Calculations on Cr substituting for Mo (site 2 of 2) in VMo2TaS8 in Pmm2 (1 in 4) with OFR2 (remark: doubtful: the cells may be in different spin or electronic states, so their differences needn't come from the stated change) yield a density of states N(E) averaged over approximately E_F ± 0.4 eV of 0.431 states/eV per atom.

With PBEsol, we obtain for a neutral Rh-on-Pd antisite (site 2 of 3) in Ca4RhPd3 in P4/mmm (32-atom cell) a density of states N(E) averaged over approximately E_F ± 0.4 eV of 0.398 states/eV per atom.

With HSE06, we obtain for a neutral N interstitial in NbIrCo4 in F-43m (24-atom cell) (remark: doubtful: the cells may be in different spin or electronic states, so their differences needn't come from the stated change) a density of states N(E) averaged over approximately E_F ± 0.4 eV of 0.270 states/eV per atom, a spin polarization P close to the Fermi level of -21.88 % and a net μ_spin per cell of 30.86 μ_B.

With HSE06, we obtain for Ta at the Sn position in Cu3Au-type SnNi₃ (sublattice concentration 1/8) a density of states N(E) averaged over approximately E_F ± 0.4 eV of 0.278 states/eV per atom.

With PBEsol, we obtain for the magnesium nickel nitride MgNiN in P4₂/mmc a density of states N(E) averaged over approximately E_F ± 0.4 eV of 0.612 states/eV per atom.

With PBEsol, we obtain for RuSnPb7 in P-6 a density of states N(E) averaged over approximately E_F ± 0.4 eV of 0.540 states/eV per atom, a G_VRH of 13.29 GPa, an E_VRH of 36.68 GPa, a Γ-point frequency of the computational cell's topmost phonon branch of 141.2 cm^-1, a Poisson's ratio from the Hill-averaged bulk and shear moduli of 0.380 and an aggregate compressional wave velocity V_P of 2.458 km/s.

Calculations on the (112̄0) surface of scandium monotelluride in P6₃/mmc (6.1 Å thick layer) with HISS yield a density of states N(E) averaged over approximately E_F ± 0.4 eV of 0.475 states/eV per atom.

With PBEsol, we obtain for the calcium molybdenum oxide Ca₆MoO₈ in I4/mmm a density of states N(E) averaged over approximately E_F ± 0.4 eV of 0.256 states/eV per atom, a spin polarization P close to the Fermi level of 96.89 % and a highest spin magnetic moment among all atomic sites of 1.145 μ_B.

Calculations on intermetallic Mg₄NiZn in Fmmm with HISS yield a density of states N(E) averaged over approximately E_F ± 0.4 eV of 0.306 states/eV per atom.

With r2SCAN+SOC, we obtain for intermetallic Pt₅GaBi in P4/mmm a density of states N(E) averaged over approximately E_F ± 0.4 eV of 0.395 states/eV per atom.

With GAM, we obtain for a neutral Sn vacancy in MgSc2Pd4Sn in R-3m (32-atom cell) a density of states N(E) averaged over approximately E_F ± 0.4 eV of 0.555 states/eV per atom.

With r2SCAN, we obtain for a neutral vacancy on the Au sublattice (site 3 of 3) in lanthanum gold silver germanide La₂Au₄AgGe₃ in P4̄m2 (30-atom simulation cell) a density of states N(E) averaged over approximately E_F ± 0.4 eV of 0.401 states/eV per atom.

With vdW-DF, we obtain for a neutral vacancy on the S sublattice (site 6 of 8) in zirconium tungsten molybdenum sulfide Zr₂WMoS₈ in Pm (24-atom simulation cell) a density of states N(E) averaged over approximately E_F ± 0.4 eV of 0.485 states/eV per atom.

Calculations on the titanium vanadium silicide TiV₂Si₆ in C222 with WC yield a density of states N(E) averaged over approximately E_F ± 0.4 eV of 0.381 states/eV per atom.

With vdW-DF3-opt2, we obtain for Pb at the Ge position (site 2 of 3) in lanthanum yttrium rhodium germanide LaYRh₂Ge₄ in C2/m (sublattice concentration 1/16) a density of states N(E) averaged over approximately E_F ± 0.4 eV of 0.440 states/eV per atom.

Calculations on neutral antisite Fe on the Zn sublattice in intermetallic TiFe₄Zn in F4̄3m (24-atom simulation cell) with LDA (remark: doubtful) yield a density of states N(E) averaged over approximately E_F ± 0.4 eV of 0.831 states/eV per atom, a spin polarization P close to the Fermi level of -19.36 %, a net μ_spin per cell of 30.57 μ_B and a highest spin magnetic moment among all atomic sites of 2.973 μ_B.